Compound; Space group; Functional; Electron density of states mass [m_e]; Effective density of conduction states at 300 K [per cm³]; Distance to the next conduction band [eV]; Hole mass [m_e]; Hole density of states mass [m_e]; Effective density of valence states at 300 K [per cm³]
C18H16N4Pt; C2/c; r2SCAN+rVV10; 6.6; 4.2e+20; 0.00; 3.8; 6.6; 4.3e+20